reaction Rh(cod)(Cp)* → Rh(cyclo[CH2CH2CHCHCH2CHCHCH])(Cp)* + H* on Rh(111) precovered with 7.6 O per nm², 1.57 nm² cell, cod: 1,5-cyclooctadiene by rev-vdW-DF2 (remark: this method missed its lab check on clean surfaces' barriers; the layer rearranges into a higher form than its reference, and a lower one may exist; the layer has a lower arrangement that the search missed; the search may have missed a lower arrangement of the layer) → activation energy from the adsorbed reactant 0.85 eV